Calculated properties

2H-AlN, nickel atom occupying an aluminum lattice site, charge -1, spin 1, about Cs symmetry, nucleus: Al with 4 N at 1.89 to 1.90 Å, 4.95 Å from the atom with the most spin / PBEsol on HSE06 geometries (remark: the isotropic part lacks core polarization) / isotropic ²⁷Al HFCC: 2.37 MHz / ²⁷Al dipolar hyperfine coupling b (A_∥ = a_iso + 2b): 0.39 MHz
α-Al2O3, calcium-hafnium pair (Ca(Al)–Hf(Al)), charge +1, spin 1/2, about C1 symmetry, nucleus: Al with 6 O at 1.84 to 1.97 Å, 1.87 Å from the atom with the most spin / HSE06 (remark: the isotropic part lacks core polarization) / isotropic ²⁷Al HFCC: -11.3 MHz / ²⁷Al dipolar hyperfine coupling b (A_∥ = a_iso + 2b): 0.75 MHz